Simulation summary

crystal & case & theory & Ir-C bond length in the transition state (breaking bond) [Å] & forming C-H bond distance at the TS [Å] & rigid-slab imaginary frequency at the first-order saddle point, given as a positive number [cm-1] & q$_{Bader}$(ads) at the TS [e] & zero-point energy contribution to the forward activation barrier [eV] \\
\hline
reaction Ir(EtCp)(chd)* + H* → Ir(chd)* + EtCpH* on Ir(211) precovered with 5.5 H per nm² & 1.82 nm² cell, EtCpH: 1-ethylcyclopentadiene, chd: 1,3-cyclohexadiene & rev-vdW-DF2 & 2.51 & 1.47 & 783 & 0.21 & -0.01 \\